DFT results

Ti6CON (P4_2nm, no. 102) | HSE12s (remark: doubtful: the cell and its end members may not have kept one structure) | energy relative to the composition-weighted average of Ti6C2N and Ti6O2N in their P42/mnm forms -26.27 meV atom⁻¹
Ti12C3ON2 (Cmm2) | DFT (r2SCAN) (remark: doubtful: the cell and its end members may not have kept one structure) | energy relative to the composition-weighted average of Ti6C2N and Ti6O2N in their P42/mnm forms -14.50 meV atom⁻¹